DFT results

formula, symmetry, case, functional, remark, result
cubic FePd12Pt3, Im-3m, H_i, DFT-r2SCAN, -, E_bind (single H interstitial) -0.03 eV; excess volume of the cell with one added H atom over the pristine cell 2.5 Å³; net cell magnetic moment change ΔM for one added H atom -0.81 μ_B; net moment loss −ΔM on addition of one H atom 0.81 μ_B
BiAl(AsO3)(BO3), P21, (100) surface, DFT-r2SCAN, -, surface energy 0.63 J/m2
triclinic GdAgHg7Cd3Te4Se8, P1, -, r2SCAN+rVV10, -, D_calc 7.03 g/cc; decomposition energy ΔEd (compound minus competing phases) 93 meV per atom
cubic Li2Cu3F8, P4332, -, r2SCAN+U, the magnetic order is undecided, maximum local moment m_max 0.81 μ_B; saturation magnetisation μ_0M_s 0.23 T; E(lowest non-FM order) − E(FM) 0.0 meV per magnetic atom